At the rev-vdW-DF2 level, the band of the O-H stretch of weakly hydrogen-bonded OH bonded to Si (the lower in wavenumber of 2 such; 2 modes per cell) at the reacting site after the step Zn-O-H* + HfCl4 → Zn-O-HfCl3* + HCl (earlier: ZnMe2 binds at O-H and loses Me as CH4, then H2O replaces the grafted group's Me with OH, releasing CH4) on hydroxylated α-cristobalite SiO₂(101) (single silanols, 4.9 OH/nm²) (1.6 nm² cell) (remark: not checked against measurements; the product may have lower forms) shows an out-of-plane IR intensity per cell of 150 km/mol.